First-principles data

Bi4AuMo2ReO16 (space group P2) by r²SCAN => theoretical density 7.94 g/cc, crystal binding energy relative to isolated atoms 4.79 eV atom⁻¹
BaLaScIrSiO3 (space group P4/nmm) by r²SCAN => bulk elastic modulus 130 GPa
Ag13Te (space group P-1) by r2SCAN+rVV10 => bulk elastic modulus 87 GPa
ZnTe (space group Pa-3) by r2SCAN+rVV10 => magnetization M 0.00 Bohr magnetons per atom